compound; system; functional; remark; log10 of the upper limit to the rate constant in s⁻¹ at 300 °C in 100 Pa of N2
gas-phase reaction RhCp(CO)2 → Rh(CO)2 + Cp; -; a collision-limit estimate on ωB97M-V//PBE0-D3(BJ) with Lindemann falloff; "not checked against measurements; unsure, as CCSD(T) disagrees"; -13.1
gas-phase reaction CH3CH(CH3)NCHCHO → CH3CHNCHCHO + CH3; -; a collision-limit estimate on r2SCAN-D4//PBE0-D3(BJ) with Lindemann falloff; not checked against measurements; -3.3
gas-phase reaction BH3 → BH2 + H; -; a collision-limit estimate on ωB97M(2)//PBE0-D3(BJ) with Lindemann falloff; not checked against measurements; -28.5
gas-phase reaction CH3C(CH3)2CH3 → CH3C(CH2)(CH3)CH3 + H; -; a collision-limit estimate on CCSD(T)//PBE0-D3(BJ) with Lindemann falloff; not checked against measurements; -20.5
gas-phase reaction cyclo[C(C(CH2)(CH3))CHCHC(CH3)CHCH] → cyclo[C(C(CH2)2)CHCHC(CH3)CHCH] + H; -; a collision-limit estimate on ωB97M(2)//PBE0-D3(BJ) with Lindemann falloff; not checked against measurements; -17.3
gas-phase reaction Al(C2H5)2(MeCp) → Al(C2H5)(MeCp) + C2H5; -; a collision-limit estimate on PBE0-D3(BJ) with Lindemann falloff; not checked against measurements; -5.4
the gas-phase reaction Al(N(CH3)2)F2 → Al(N(CH3)2)F + F; -; a collision-limit estimate on CCSD(T)//PBE0-D3(BJ) with Lindemann falloff; not checked against measurements; -42.3
gas-phase reaction CH3CCN(CH3)CH3 → CH3CCNCH3 + CH3; -; a collision-limit estimate on PBE0-D3(BJ) with Lindemann falloff; not checked against measurements; -4.4
gas-phase reaction RuF3 → RuF2 + F; -; a collision-limit estimate on ωB97M(2)//PBE0-D3(BJ) with Lindemann falloff; "not checked against measurements; spin-orbit coupling is treated only roughly"; -15.6
gas-phase reaction CH3NCNCH3 → CH3NC + CH3N; -; a collision-limit estimate on ωB97M-V//PBE0-D3(BJ) with Lindemann falloff; "not checked against measurements; the products need a change of spin"; -11.2
the gas-phase reaction AlH2(EtCp) → AlH + cyclo[C(CH2CH3)CHCH2CHCH]; -; transition-state theory on ωB97M-V//PBE0-D3(BJ) with Lindemann falloff; "this method missed its lab check on main-group rates; a bond opens before this saddle, over an unknown barrier"; -6.3
gas-phase reaction CH2NCCH → CH2N + CHC; -; a collision-limit estimate on CCSD(T)//PBE0-D3(BJ) with Lindemann falloff; not checked against measurements; -22.1
gas-phase reaction CH3C(CH3)NC(CH3)O → CH3C(CH3)NCO + CH3; -; a collision-limit estimate on ωB97M(2)//PBE0-D3(BJ) with Lindemann falloff; not checked against measurements; -9.7
gas-phase reaction BHBr2 → BBr2 + H; -; a collision-limit estimate on r2SCAN-D4//PBE0-D3(BJ) with Lindemann falloff; not checked against measurements; -24.5
the gas-phase reaction Ir(cod)Cp → Ir(cyclo[CH2CH2CHCHCH2CHCHCH])Cp + H; cod: 1,5-cyclooctadiene; a collision-limit estimate on r2SCAN-D4//PBE0-D3(BJ) with Lindemann falloff; not checked against measurements; -15.3
gas-phase reaction Al(EtCp)Cl2 → Al(CH3)Cl2 + cyclo[C(CH2)CHCHCHCH]; -; transition-state theory on ωB97M(2)//PBE0-D3(BJ) with Lindemann falloff; "the same calculation in ωB97M-V missed its lab check on main-group rates; a bond opens before this saddle, over an unknown barrier"; -6.9
the gas-phase reaction cyclo[CH2CH2CH2CH2CH2CH2CH2CH2] → cyclo[CH2CH2CH2CH2CH2CH2CH2CH] + H; -; a collision-limit estimate on r2SCAN-D4//PBE0-D3(BJ) with Lindemann falloff; not checked against measurements; -15.9
gas-phase reaction Al(CH3CH(CH2)CH3)2F → Al(CH3CH(CH2)CH3)(CH3CHCH2)F + CH3; -; a collision-limit estimate on PBE0-D3(BJ) with Lindemann falloff; not checked against measurements; -9.3
gas-phase reaction Al(CH3CH(CH2)CH3)2(CH2CHCH2) → Al(CH3CH(CH2)CH3)2 + CH2CHCH2; -; a collision-limit estimate on CCSD(T)//PBE0-D3(BJ) with Lindemann falloff; "not checked against measurements; the program warned about an electronic state"; -6.4
the gas-phase reaction SiBr3I → SiBr2I + Br; -; a collision-limit estimate on PBE0-D3(BJ) with Lindemann falloff; not checked against measurements; -15.4
gas-phase reaction CH3C(CH3)C(CH3)CH3 → CH3C(CH2)C(CH3)CH3 + H; -; a collision-limit estimate on ωB97M(2)//PBE0-D3(BJ) with Lindemann falloff; not checked against measurements; -15.7
the gas-phase reaction ZrCl4 → ZrCl3 + Cl; -; a collision-limit estimate on PBE0-D3(BJ) with Lindemann falloff; not checked against measurements; -26.1
gas-phase reaction Zn(C2H5)Br → Zn(C2H5) + Br; -; a collision-limit estimate on r2SCAN-D4//PBE0-D3(BJ) with Lindemann falloff; not checked against measurements; -19.1
gas-phase reaction AlBrI2 → AlI2 + Br; -; a collision-limit estimate on r2SCAN-D4//PBE0-D3(BJ) with Lindemann falloff; not checked against measurements; -21.8